Y6ScInN8 (C2/m), +1.5% uniaxial strain along [100] by DFT (PBEsol) -> hole mass (harmonic mean over directions) 0.529 m_e, energy relative to the unstrained cell 2.795 meV/atom, uniaxial stress, positive in tension 4.499 GPa
Au₇Pd₃Sn₂Bi₃ (P3m1, trigonal), on the lattice of Au7In3Sn2Bi3 by r2SCAN meta-GGA -> calculated band gap 0.00 eV
Si₂CGe (Cm, monoclinic), -1% biaxial strain in the (001) plane by GFN1-xTB (tight binding) -> density of states within about 0.4 eV of the Fermi level 0.074 states/eV per atom
Ge₇Si₃ (R3m, rhombohedral) by MACE-MPA-0 (machine-learned potential) -> volume 22.4 Å³/atom